Computed values

| compound | case | theory | remark | result |
|---|---|---|---|---|
| free pair of neutral fluorine atoms | lowest-lying state found, measured from the free-atom dissociation limit | scalar-relativistic Hartree-Fock | not checked against measurements | potential energy of interaction with the atoms 0.07 Å apart 10530.1 eV; potential energy of interaction with the atoms 0.1 Å apart 6255.3 eV; potential energy of interaction with the atoms 0.125 Å apart 4380.9 eV; potential energy of interaction with the atoms 0.15 Å apart 3218.0 eV; potential energy of interaction with the atoms 0.2 Å apart 1934.7 eV; potential energy of interaction with the atoms 0.25 Å apart 1268.4 eV |
| pair of neutral V and Kr atoms in vacuum | lowest-lying state found, measured from the free-atom dissociation limit | scalar-relativistic CCSD(T) | not checked against measurements | potential energy of interaction with the atoms 0.9 Å apart 196.3 eV; potential energy of interaction with the atoms 1 Å apart 127.0 eV; potential energy of interaction with the atoms 1.1 Å apart 84.06 eV; potential energy of interaction with the atoms 1.2 Å apart 56.64 eV; potential energy of interaction with the atoms 1.3 Å apart 38.41 eV; potential energy of interaction with the atoms 1.4 Å apart 26.30 eV |
| pair of neutral Ge and Zr atoms in vacuum | lowest-lying state found, measured from the free-atom dissociation limit | scalar-relativistic Hartree-Fock | not checked against measurements | potential energy of interaction with the atoms 0.7 Å apart 613.8 eV; potential energy of interaction with the atoms 0.8 Å apart 369.1 eV; potential energy of interaction with the atoms 0.9 Å apart 234.5 eV; potential energy of interaction with the atoms 1 Å apart 153.8 eV; potential energy of interaction with the atoms 1.1 Å apart 102.1 eV; potential energy of interaction with the atoms 1.2 Å apart 68.15 eV |
| an isolated pair of neutral Mg and Cu atoms | lowest electronic state found, relative to the separate atoms | scalar-relativistic ωB97M-V | not checked against measurements | potential energy of interaction with the atoms 1 Å apart 54.19 eV; potential energy of interaction with the atoms 1.1 Å apart 33.94 eV; potential energy of interaction with the atoms 1.2 Å apart 21.79 eV; potential energy of interaction with the atoms 1.3 Å apart 14.28 eV; potential energy of interaction with the atoms 1.4 Å apart 9.440 eV; potential energy of interaction with the atoms 1.5 Å apart 6.208 eV |
| pair of neutral Nb and Sn atoms in vacuum | lowest-lying state found, measured from the free-atom dissociation limit | scalar-relativistic PBE0 | not checked against measurements | potential energy of interaction with the atoms 1.4 Å apart 46.76 eV; potential energy of interaction with the atoms 1.5 Å apart 30.86 eV; potential energy of interaction with the atoms 1.6 Å apart 20.17 eV; potential energy of interaction with the atoms 1.8 Å apart 7.975 eV; potential energy of interaction with the atoms 2 Å apart 1.958 eV; potential energy of interaction with the atoms 2.2 Å apart -0.573 eV |
| pair of neutral Cl and Kr atoms in vacuum | lowest-lying state found, measured from the free-atom dissociation limit | scalar-relativistic ωB97M-V | not checked against measurements | potential energy of interaction with the atoms 1.1 Å apart 83.81 eV; potential energy of interaction with the atoms 1.2 Å apart 55.85 eV; potential energy of interaction with the atoms 1.3 Å apart 37.69 eV; potential energy of interaction with the atoms 1.4 Å apart 26.04 eV; potential energy of interaction with the atoms 1.5 Å apart 18.72 eV; potential energy of interaction with the atoms 1.6 Å apart 13.14 eV |
| pair of neutral Li and Hg atoms in vacuum | lowest-lying state found, measured from the free-atom dissociation limit | scalar-relativistic Hartree-Fock | not checked against measurements | potential energy of interaction with the atoms 0.125 Å apart 9861.0 eV; potential energy of interaction with the atoms 0.15 Å apart 6997.2 eV; potential energy of interaction with the atoms 0.2 Å apart 3877.4 eV; potential energy of interaction with the atoms 0.25 Å apart 2388.7 eV; potential energy of interaction with the atoms 0.3 Å apart 1580.4 eV; potential energy of interaction with the atoms 0.35 Å apart 1087.2 eV |
| pair of neutral Nb and Au atoms in vacuum | lowest-lying state found, measured from the free-atom dissociation limit | scalar-relativistic LDA | not checked against measurements | potential energy of interaction with the atoms 0.35 Å apart 10817.3 eV; potential energy of interaction with the atoms 0.4 Å apart 7434.8 eV; potential energy of interaction with the atoms 0.45 Å apart 5188.6 eV; potential energy of interaction with the atoms 0.5 Å apart 3683.4 eV; potential energy of interaction with the atoms 0.6 Å apart 2000.0 eV; potential energy of interaction with the atoms 0.7 Å apart 1160.8 eV |
| an isolated pair of neutral Fe and Hf atoms | lowest electronic state found, relative to the separate atoms | scalar-relativistic LDA | not checked against measurements; lacks spin-orbit coupling, which matters here | potential energy of interaction with the atoms 1.6 Å apart -3.365 eV; potential energy of interaction with the atoms 1.8 Å apart -5.472 eV |
| pair of neutral Cl and Co atoms in vacuum | lowest-lying state found, measured from the free-atom dissociation limit | scalar-relativistic Hartree-Fock | not checked against measurements | potential energy of interaction with the atoms 0.2 Å apart 8750.3 eV; potential energy of interaction with the atoms 0.25 Å apart 5474.2 eV; potential energy of interaction with the atoms 0.3 Å apart 3577.4 eV; potential energy of interaction with the atoms 0.35 Å apart 2407.4 eV; potential energy of interaction with the atoms 0.4 Å apart 1666.9 eV; potential energy of interaction with the atoms 0.45 Å apart 1195.1 eV |
| an isolated pair of neutral Sr and Tc atoms | lowest electronic state found, relative to the separate atoms | scalar-relativistic Hartree-Fock | not checked against measurements | potential energy of interaction with the atoms 2.2 Å apart 3.294 eV; potential energy of interaction with the atoms 2.4 Å apart 2.425 eV |
| pair of neutral Cl and Cr atoms in vacuum | lowest-lying state found, measured from the free-atom dissociation limit | scalar-relativistic PBE0 | not checked against measurements | potential energy of interaction with the atoms 0.5 Å apart 841.2 eV; potential energy of interaction with the atoms 0.6 Å apart 495.6 eV; potential energy of interaction with the atoms 0.7 Å apart 298.7 eV; potential energy of interaction with the atoms 0.8 Å apart 176.0 eV; potential energy of interaction with the atoms 0.9 Å apart 106.4 eV; potential energy of interaction with the atoms 1 Å apart 68.01 eV |
| pair of neutral Co and I atoms in vacuum | lowest-lying state found, measured from the free-atom dissociation limit | scalar-relativistic CCSD(T) | not checked against measurements | potential energy of interaction with the atoms 1.5 Å apart 15.90 eV; potential energy of interaction with the atoms 1.6 Å apart 9.332 eV; potential energy of interaction with the atoms 1.8 Å apart 1.993 eV; potential energy of interaction with the atoms 2 Å apart -1.083 eV; potential energy of interaction with the atoms 2.2 Å apart -2.186 eV |
| pair of neutral Xe and Cs atoms in vacuum | lowest-lying state found, measured from the free-atom dissociation limit | scalar-relativistic LDA | not checked against measurements | potential energy of interaction with the atoms 3.75 Å apart -0.028 eV; potential energy of interaction with the atoms 4 Å apart -0.048 eV |
| pair of neutral Ne and Ni atoms in vacuum | lowest-lying state found, measured from the free-atom dissociation limit | scalar-relativistic CCSD(T) | not checked against measurements | potential energy of interaction with the atoms 0.15 Å apart 9541.4 eV; potential energy of interaction with the atoms 0.2 Å apart 5415.7 eV; potential energy of interaction with the atoms 0.25 Å apart 3401.5 eV; potential energy of interaction with the atoms 0.3 Å apart 2300.5 eV; potential energy of interaction with the atoms 0.35 Å apart 1553.3 eV; potential energy of interaction with the atoms 0.4 Å apart 1062.3 eV |
| pair of neutral Na and Ar atoms in vacuum | lowest-lying state found, measured from the free-atom dissociation limit | scalar-relativistic CCSD(T) | not checked against measurements | potential energy of interaction with the atoms 0.4 Å apart 964.2 eV; potential energy of interaction with the atoms 0.45 Å apart 732.2 eV; potential energy of interaction with the atoms 0.5 Å apart 544.9 eV; potential energy of interaction with the atoms 0.6 Å apart 306.8 eV; potential energy of interaction with the atoms 0.7 Å apart 184.1 eV; potential energy of interaction with the atoms 0.8 Å apart 118.0 eV |